{"compound": "hydroxylated α-cristobalite SiO2(101) (single silanols, 4.9 OH/nm²)", "system": "band of the Si-O stretch of OH bonded to Si (mixed with the bend of OH bonded to Si; motion of the slab's own bonds; 5 modes per cell) at the reacting site before the step O-SiMe3* + SiCl4 → O-SiCl3* + SiMe3Cl (earlier: SiMe3(NMe2) binds at O-H and loses NMe2 as HNMe2), 1.6 nm² cell", "method": "HSE06-D3(BJ)", "mean bond distance of the stretching bonds [Å]": 1.625}